TiRe5O18 (space group P-3m1) | r2SCAN | transparency bandwidth above the lowest plasmon energy 0.84 eV | energy width of the hyperbolic regime 0.01 eV | CIELAB chroma 30 | lightness in CIE L*a*b* colour space 42 | a* value -5 | b* -30
RaZrO3 (space group Pm-3m) | r2SCAN | G-modulus 100 GPa | Young modulus 248 GPa
W2RhPt3 (space group Pmn21) | r2SCAN | net magnetization 0.00 μB per atom
FeCo2B3 (space group Cmcm), double counting: fixed, bands: r2scan, kelvin: 600 | r2SCAN+DMFT at 600 K with a fixed double counting | change in resistivity ρ on lowering the assumed scattering rate from Γ to Γ/10 76 %
Zn2PdPt2O8 (space group C2/m) | HSE06 | calculated lowest direct bandgap 0.96 eV
Cu2WSe4 (space group I-42m), temperature: 300 | Boltzmann equation in r2SCAN+rVV10 | Tr(κ_L)/3 at room temperature from DFT (r2SCAN) and the Boltzmann transport equation 4.62 W m⁻¹ K⁻¹ | smallest principal value of the lattice thermal conductivity tensor at room temperature from the Boltzmann transport equation with r²SCAN 1.37 W m⁻¹ K⁻¹ | anisotropy factor κ_lat(max)/κ_lat(min) at room temperature from the BTE with the r2SCAN meta-GGA 4.56 | r2SCAN BTE mode-averaged phonon linewidth normalized by frequency at room temperature 1.09 % | ratio of coherence conductivity κ_c to total lattice thermal conductivity κ_L at room temperature (BTE with the r2SCAN functional) 1.31 %
YNbB4 (space group Pbam) | r2SCAN | density 5.66 g/cm^3 | E_hull (compound itself excluded from the hull) 118 meV/atom | energy of cohesion 6.56 eV/atom | electronic density of states at the Fermi level N(E_F) 0.14 per eV per atom
Fe2CrW2N5 (space group R3m) | HSE06 | calculated lowest direct bandgap 1.23 eV
TiRe4N3 (space group P-6m2) | revTPSS | heat of formation -0.45 eV/atom
AgCuInGaTe4 (space group I-4), temperature: 300 | r2SCAN+rVV10 | c-axis κ_lat at room temperature from first-principles Boltzmann transport (r²SCAN) 3.22 W m⁻¹ K⁻¹
GeSi2Sb (space group R-3m) | HSE06 | calculated band gap 0.73 eV
TlBiTeSe (space group R3m), temperature: 300 | Boltzmann equation in r2SCAN+rVV10 | Tr(κ_L)/3 at room temperature from DFT (r2SCAN) and the Boltzmann transport equation 1.01 W m⁻¹ K⁻¹ | smallest principal value of the lattice thermal conductivity tensor at room temperature from the Boltzmann transport equation with r²SCAN 0.83 W m⁻¹ K⁻¹ | anisotropy factor κ_lat(max)/κ_lat(min) at room temperature from the BTE with the r2SCAN meta-GGA 1.33 | r2SCAN BTE mode-averaged phonon linewidth normalized by frequency at room temperature 5.27 % | ratio of coherence conductivity κ_c to total lattice thermal conductivity κ_L at room temperature (BTE with the r2SCAN functional) 13.16 %